Computed values

a-InGaZnO4 at a low density of 5.24 g/cm³, O atom (neighbours Zn at 1.94 Å (which has 4 O), Zn at 2.05 Å (4 O), In at 2.11 Å (4 O), In at 2.41 Å (6 O)), defect-free quenched configuration #4, spectral broadening 1 eV, measured ZnO peak used as the energy calibration standard
functional: LAK with a full core hole on r²SCAN geometries
remark: not checked against measurements; a learned potential made the glass
peak cross-section of the O K-edge absorption (1st of 3 peaks): 0.99 Mb
peak cross-section of the O K-edge absorption (2nd of 3 peaks): 1.11 Mb
peak cross-section of the O K-edge absorption (3rd of 3 peaks): 0.38 Mb